Simulation summary

1. Ca2PtRhO6 (C2/m, #12), at a temperature of 300 K: r2SCAN median phonon group velocity (heat-carrying modes, κ_max direction) 2.8 km/s, median heat-carrier lifetime in the most thermally conductive direction 9.3 ps
2. TiGe2O6 (C2/c): r2SCAN Ti a-axis RMS displacement at 298 K 0.070 Å, rms displacement of Ti along the b axis at 298 K 0.071 Å, rms displacement of Ti along c at 298 K 0.077 Å, Ge a-axis RMS displacement at 298 K 0.072 Å, rms displacement of Ge along the b axis at 298 K 0.091 Å, rms displacement of Ge along c at 298 K 0.072 Å
3. K3Si(NO3)F6 (P63/mmc), holes: HSE06 + spin-orbit coupling (remark: The holes are so heavy that they may hop rather than move in bands, which the calculation assumes) S (600 K, doping 1e+18 cm⁻³) 740 μV/K, S (600 K, doping 1e+19 cm⁻³) 542 μV/K, S (600 K, doping 1e+20 cm⁻³) 343 μV/K, S (600 K, doping 1e+21 cm⁻³) 141 μV/K
4. cubic zirconium vanadate (Pa-3, #205), p-type transport: HSE06 + spin-orbit coupling (remark: The holes are so heavy that they may hop rather than move in bands, which the calculation assumes) S (900 K, doping 1e+18 cm⁻³) 834 μV/K, S (900 K, doping 1e+19 cm⁻³) 636 μV/K, S (900 K, doping 1e+20 cm⁻³) 438 μV/K, S (900 K, doping 1e+21 cm⁻³) 238 μV/K